Computed values

Crystal, System, Theory, Remark, Magnetic moment within the departing fragment's atomic spheres at 13.77 fs [μ_B], Magnetic moment within the departing fragment's atomic spheres at 25.37 fs [μ_B], Magnetic moment within the departing fragment's atomic spheres at 39.99 fs [μ_B], Magnetic moment within the departing fragment's atomic spheres at 57.12 fs [μ_B], Magnetic moment within the departing fragment's atomic spheres at 76.79 fs [μ_B], Magnetic moment within the departing fragment's atomic spheres at 96.63 fs [μ_B]
"rearranged form of amorphous HfO2 with F, then modified (O replaced by 2 F: 1.7 per nm²)", "recoil ejection of HfF from the surface, kick along the outward normal to the group HfF as a whole, which has 5 Hf-O and 2 Hf-F bonds to the surface and whose Hf lies 3.35 Å below the highest atom, 1.19 nm² cell at 0 K, one trajectory after a recoil of 18.64 eV, the departing fragment being the kicked atoms with any ligands that hung on them, less any that have broken away", r²SCAN molecular dynamics, "may be off, as the trajectory didn't conserve energy well; a learned potential made the glass", 0.00, 0.00, 0.00, 0.00, 0.00, 0.00